Compound; Case; Method; Remark; H–H separation in the transition state (bond formed in the reaction) [Å]; Saddle-point distance R(O···H) of the bond broken in the reaction [Å]; Saddle-point distance R(B···H) of the bond broken in the reaction [Å]; Lower limit for the imaginary reaction-coordinate frequency of the activated complex [1/cm]
amorphous SiO2 with 4.1 OH per nm²; "reaction O-H* + O-BH2* → (O)2BH* + H2 (later ligand exchange; following O-H* + BH3 → O-BH2* + H2; the grafted B is bonded to one O and one OH of the surface), 1.45 nm² cell"; r2SCAN+rVV10; one patch of a glass that a learned potential made; 1.08; 1.20; 1.34; 1345